Ta-site Pd in amorphous Ta4N5 (unweighted average over sites) was studied in PBEsol on r2SCAN geometries (remark: not checked against measurements; a learned potential made the glass; some hops differ from the host atom's; sites were chosen for an easy hop of the host's atom), where its energy gained on bringing a Ta vacancy from far away to a neighbouring site equals -0.60 eV.

Within r2SCAN on HSE06 geometries, B on Si's site next to interstitial H in α-quartz SiO2 (P3221) (charge +1, spin 1/2, about C1 symmetry, nucleus: B with 4 O at 1.37 to 1.60 Å, part of the defect, 1.48 Å from the atom with the most spin) (remark: HSE06, which gave the structure, may spread the hole too far; in a test radical the isotropic part was over 25% off the all-electron value) is found to have a ¹¹B Fermi contact term A_iso of -20.3 MHz and a b(¹¹B) (A∥ = a + 2b) of -2.22 MHz.

Within ωB97M-V//ωB97X-D3(BJ), the gas-phase dissociation PH(NMe2)⁻ → PH + NMe2⁻ (remark: not checked against measurements) is found to have a reaction energy for dissociation at 0 K of 3.26 eV.

An H atom (neighbours In at 1.80 Å (which has 5 O); nearest O at 2.54 and 2.76 Å) at interstitial H (charge -1; as H on metal; nearest metals In at 1.8 Å, Zn at 2.3 Å, In at 2.8 Å, Zn at 3.0 Å and Zn at 3.1 Å) in amorphous In-Ga-Zn-O (In:Ga:Zn = 4:2:3) was studied in LAK on r2SCAN geometries (remark: such values missed their lab check, which had only other elements; a learned potential made the glass; usually not the lowest form at this charge), where its C_Q (e²qQ/h) of ²H equals 0.048 MHz and its quadrupole asymmetry parameter η equals 0.05.

Within DFT-r2SCAN, a Ga atom (bonded to 5 O at 1.87 to 2.04 Å) in amorphous InGaZnO4 quenched at 270 K/ps (undefected host, quenched structure no. 4) (remark: such values missed their lab check; a learned potential made the glass; the sign means little, as η is near 1) is found to have a ⁷¹Ga quadrupole coupling constant (C_Q) of 10.1 MHz and a quadrupole asymmetry parameter η of 0.90.

Within r2SCAN+rVV10, the reaction Si-O + HF → Si-F + H-O of one molecule with one Si-O bond in a-Hf2Si2O5N2 (at one 1.63 Å bond picked as typical, with the attacked Si bonded to 1 O and 3 N, and the leaving O to 2 Si at an angle of 132° to the bond, before the molecule comes) (remark: a learned potential made the glass) is found to have a QTAIM charge of the attacked Si center of 3.12 e and a net Bader charge on the departing O of -1.64 e.

the removal of one hydrogen atom from an isolated SiH3I molecule to leave SiH2I was studied in PBE0-D3(BJ)//ωB97X-D3(BJ) (remark: not checked against measurements), where its ΔE_diss(0 K) equals 3.60 eV.

The reaction O-Sn(NMe2)3* + H2O → O-Sn(NMe2)2(OH)* + HNMe2 (co-reactant's ligand exchange; following O-H* + Sn(NMe2)4 → O-Sn(NMe2)3* + HNMe2; the grafted Sn is bonded to one O of the surface) on bixbyite In2O3(111) with a bridging hydroxyl coverage of 3.4 OH/nm² (cell cross-section 1.78 nm² parallel to the surface) was studied in r2SCAN+rVV10, where its interatomic distance of the newly created Sn-O bond in the reaction product equals 2.02 angstrom.

One H2 molecule in amorphous Si44O66 (SiOₓ, x = 1.5) (lowest-energy interstitial site of one cell, centre 3.05 Å from the nearest pristine host atom, shortest contact with the host H···O 2.89 Å) was studied in r2SCAN on r2SCAN+rVV10 geometries (remark: not checked against measurements; the glass is a bond-switching model), where its dissolution energy (referenced to the free gas, negative if favorable) equals -0.05 eV.

Within rev-vdW-DF2 on r2SCAN+rVV10 geometries, the reaction Si-C + HF → Si-F + H-C of one molecule with one Si-C bond in hydrogenated amorphous silicon carbonitride (SiCN:H) with 21% H (modelled as Si46N32C26H28) (at one 1.91 Å bond picked as typical, with the attacked Si bonded to 2 N and 2 C, and the leaving C to 4 Si at angles of 98°, 118° and 137° to the bond) (remark: the same calculation in r2SCAN+rVV10 missed its lab check on reaction energies; the glass is a bond-switching model; other bonds change too; this glass's gap and easiest reactions may be those of defects) is found to have a ΔEr with respect to the isolated gas molecule and the empty glass host (exothermic if < 0) of -0.24 eV.

Within r2SCAN+rVV10, O adatom on clean TiC(100) (surface concentration 0.82E14 cm-2) is found to have a closest bonding distance of adsorbate O to surface Ti of 2.10 angstrom and a closest bonding distance of adsorbate O to surface C of 1.35 angstrom.

the gas-phase dissociative electron attachment e⁻ + BMe2(OH2) → BMe2⁻ + H2O was studied in PBE0-D3(BJ)//ωB97X-D3(BJ) (remark: not checked against measurements), where its minimum energy thermochemically required for the reaction at 0 K equals 0.34 eV.

Within RPBE//r2SCAN+rVV10, the reaction Ga (adatom) + Al (top layer) → Ga (top layer) + Al (adatom) (an adatom's exchange into the top layer) on clean (10-10) face of AlN (cell cross-section 1.23 nm² parallel to the surface) (remark: not checked against measurements) is found to have an activation energy Ea of 2.44 eV and a barrier for the reverse reaction of 0.68 eV.

Within scalar-relativistic PBE0, a pair of neutral O and Ne atoms in vacuum (lowest state found, classical two-body scattering using the repulsive portion of V(R), COM collision energy) (remark: not checked against measurements) is found to have a momentum-transfer cross section at 100 eV of 1.48 Å², a momentum-transfer cross section at 300 eV of 0.814 Å², a momentum-transfer cross section at 1000 eV of 0.353 Å² and a momentum-transfer cross section at 3000 eV of 0.127 Å².

Hf(MeCp)2Me(OMe) adsorbed on bare Ru(0001) (non-dissociative adsorption, θ = 0.63 nm⁻²) was studied in vdW-DF2 (remark: the same calculation in r2SCAN+rVV10 missed its lab check; partly dissociated, with a bond stretched by over 18%; at best metastable, as a reacted form is lower in r2SCAN+rVV10), where its E_slab+ads − E_slab − E_ads,free equals -0.81 eV.

Within ωB97M-V/SMD//B3LYP-D4 with no outer waters, [CrCl6]³⁻(aq) (octahedral, S = 3/2) is found to have an E_HOMO of -8.604 eV, a lowest virtual orbital energy εL (possibly a diffuse state) of 0.259 eV, an implicit solvation energy of -1494.3 kJ mol⁻¹ and a dipole moment μ about the centre of mass of 0.01 D.

Within ωB97M-V//r2SCAN+rVV10, the reaction OH* + BuCCH → C6H9* + H2O (BuCCH = 1-hexyne) on non-crystalline HfO2 with 6.7 surface OH groups per square nanometer (cell footprint 1.19 nm²) (remark: not checked against measurements; one patch of a glass that a learned potential made) is found to have a ΔE, separated reactants → adsorbed products of -0.43 eV, a ΔE, separated reactants → separated products of 0.50 eV and a ΔE_des (gaseous product) of 0.93 eV.

An iridium-on-boron substitution (Ir_B) in h-BN (under the most favourable growth conditions for the dopant, Δμ_Ir = 0 eV and Δμ_B = -1.77 eV relative to the elemental phases) was studied in r2SCAN+rVV10 with HSE06 band edges (remark: not converged with the cell's size; not checked against measurements), where its formation energy at the VBM for charge state +1 equals 5.09 eV, its formation energy at the VBM for charge state 0 equals 6.68 eV, its formation energy at the VBM for charge state -1 equals 10.48 eV and its defect formation energy at mid-gap equals 6.68 eV.

A Zn atom (bonded to 4 O; 2.48 Å from the defect) at interstitial H (charge -1; as a hydroxyl; nearest metals Zn at 2.4 Å, Zn at 2.5 Å, In at 2.5 Å, Zn at 2.5 Å and In at 2.9 Å) in amorphous In-Ga-Zn-O (In:Ga:Zn = 5:1:6) was studied in DFT-r2SCAN (remark: not checked against measurements; a learned potential made the glass; metals trap two of the electrons, and in HSE06 such forms are almost never as stable as charge +1; includes a lasting rearrangement of the glass; without the cell's charged background, about 0.2 eV higher per unit of positive charge; with the core hole its sign may differ), where its Zn 1s XPS binding energy shift (initial-state approximation) referenced to the mean of all Zn sites in the defect-free film equals 0.35 eV and its ΔEB(Zn 1s, initial state) with respect to the same site in the defect-free cell equals 0.43 eV.

An In atom (neighbours O at 2.07, 2.13, 2.19, 2.20 and 2.25 Å; H at 1.85 Å; nearest metal In at 3.13 Å; 1.85 Å from the defect) at interstitial H (charge -1; as H on metal; nearest metals In at 1.9 Å, Ga at 2.4 Å, In at 2.6 Å, Ga at 2.9 Å and In at 3.0 Å) in amorphous oxide of In and Ga in the atomic ratio 2:1 was studied in r2SCAN ΔSCF (remark: not checked against measurements; a learned potential made the glass; usually not the lowest form at this charge; without the cell's charged background, about 0.2 eV higher per unit of positive charge), where its ΔBE(In 3d) relative to the In mean in the defect-free film equals -0.68 eV.

a +2 charged peroxide defect (self-trapped holes) in amorphous indium gallium zinc oxide (In:Ga:Zn = 1:2:1) (on atoms within a few Å of an O site at the top of the valence band, originally bonded to Ga at 1.92 Å, Zn at 1.92 Å, Zn at 1.95 Å, In at 2.41 Å) was studied in HSE06 (relaxed in HSE06) (remark: a learned potential made the glass; not checked against measurements, and a related check on crystals missed; one site in one model), where its (2+/0) transition level below the conduction band equals 1.38 eV and its (2+/0) transition level above the valence band equals 1.22 eV.

The reaction MoOF4 → MoOF3* + F* at a full inhibitor layer of butanethiol (bound by BuSH → C4H9S* + ½ H2; 5.9 per nm²), less one molecule per cell, on bare molybdenum(110) (in-plane cell area 1.54 nm², pressure of the gas 10 Pa) was studied in transition-state theory on r2SCAN+rVV10 (remark: not checked against measurements; from a constrained structure, not a true saddle; the adsorbed precursor is ionized, so this holds only at about one per cell; the inhibitors move aside, over an unknown barrier; the top may be a constrained point on the way into the layer; with estimated vibrations), where its log10 of the site-normalised net rate (s⁻¹) at 250 °C, parallel reactions not considered equals 4.2, its log10 of the site-normalised net rate (s⁻¹) at 400 °C, parallel reactions not considered equals 4.2 and its log10 of the site-normalised net rate (s⁻¹) at 550 °C, parallel reactions not considered equals 3.9.

Within LAK + Boltzmann transport with a constant mean free path, Ba5Al5Sn (P-6m2) (r2SCAN structure) (remark: not checked against measurements) is found to have a transverse orbital magnetoresistance Δρ/ρ at Bλ = 100 T nm (averaged over three axes) of 0.96 %, a transverse orbital magnetoresistance Δρ/ρ at Bλ = 1000 T nm (averaged over three axes) of 27 %, a longitudinal orbital magnetoresistance Δρ/ρ at Bℓ = 100 T nm, averaged over three axes of 0.19 % and a longitudinal orbital magnetoresistance Δρ/ρ at Bℓ = 1000 T nm, averaged over three axes of 2.9 %.

Within LDA on r2SCAN geometries, the intrinsic stacking fault (ISF) on (111) in cubic AsB (F-43m) (3% compressive strain normal to the plane, including the work done against the constant normal stress) (remark: not checked against measurements) is found to have a planar fault energy of 87.4 mJ/m².

Within r2SCAN+rVV10, HfO2 (Pca2₁) doped with Ce at 6.25% of the cation sublattice (ε = 0% (biaxial), (001) film, Hf30Ce2O64 SQS supercell, uniform P reversal, spacer and polar layers trading places) (remark: not checked against measurements) is found to have a transition-state energy for polarization switching, relative to the initial polar state of 74.9 meV per formula unit, an E_reversed − E_initial (dopants fixed in place) of 0.0 meV per formula unit and a c-axis spontaneous polarization, half the polarization change on switching of 51.6 μC/cm².

Within scalar-relativistic MP2, an isolated system of two neutral ruthenium atoms (lowest state found, referenced to the free atoms) (remark: not checked against measurements; far from CCSD(T), as second order isn't enough) is found to have an interaction energy at a separation of 1.5 Å of 5.249 eV, an interaction energy at a separation of 1.6 Å of -1.179 eV, an interaction energy at a separation of 1.8 Å of -7.188 eV and an interaction energy at a separation of 2 Å of -9.232 eV.

Titanium in an interstitial position (Ti_i) in wurtzite GaN (ground-state configuration in each charge state) was studied in DD-r2SCAN (remark: not checked against measurements), where its minimum principal component of the elastic dipole tensor, charge state +3, Fermi level at the valence band maximum (positive for expansion) equals 14.0 eV, its intermediate principal value of the elastic dipole tensor (positive = expansive) for charge state +3, Fermi level at the VBM equals 24.5 eV and its elastic dipole tensor, max. principal value (q = +3, EF at VBM, > 0 for expansion) equals 24.6 eV.

Within r2SCAN+rVV10, pseudomorphic osmium on palladium (110) is found to have a coherency strain relative to fcc (110) with the same volume per atom (tensile positive) of 1.9 %.

As on Si's site in GeSi3 (P-4m2) (an ordered alloy, on the 2g site with 2 Si + 2 Ge neighbours at a mean 2.38 Å, with the pure elements as reservoirs) was studied in rev-vdW-DF2 with HSE06 band edges (remark: not checked against measurements), where its defect formation energy at mid-gap equals 0.18 eV and its equilibrium charge state for a mid-gap Fermi level equals 1 e.

Hf5CuSb3 (P63/mcm) was studied in DFT-r2SCAN, where its lattice parameter a equals 8.530 angstrom and its lattice constant c equals 5.728 angstrom. When it is measured, a = 8.476, c = 5.724 Å (Hf5Sn3Cu type).

Within DD-PBE0, F_O in amorphous In-Ga-Zn-O (In:Ga:Zn = 4:1:1) (avg. over sites) (remark: a learned potential made the glass; not checked against measurements; some sites trap no further electrons; some of its traps are shallow in r2SCAN, and may ionise in a larger cell) is found to have a (1+/1−) transition level below the conduction band of -0.90 eV.

The reaction SiH2(g) → SiH2* (addition to dangling bonds; the Si atom bridges the two sites) at the two atoms of one dimer (bare Si and bare Si) on otherwise Cl-terminated Si(001)-(2×1) (cell cross-section 2.36 nm² parallel to the surface) was studied in RPBE//r2SCAN+rVV10 (remark: not checked against measurements; a structure isn't fully relaxed), where its ΔE_rxn from the separated reactants to the product equals -3.11 eV.